Compound & Space group & System & Functional & Remark & Result \\
\hline
θ-Al2O3 & C2/m & Si on Al's site next to a vacancy of O & DFT (r2SCAN) & Si_Al–v_O(+3) is lower with its parts further apart & binding energy (positive if they attract) (Si_Al(+1) + v_O(+2) → Si_Al–v_O(+3)) -1.17 eV \\
rhombohedral LaAlO3 & R-3c & Mg on Al's site next to Mg on Al's site & hybrid DFT (HSE06) & a level of Mg_Al–Mg_Al may be missing & binding energy (positive if they attract) (Fermi level at mid-gap) -0.27 eV; binding energy (positive if they attract) (Fermi level at the conduction band's bottom) -0.27 eV \\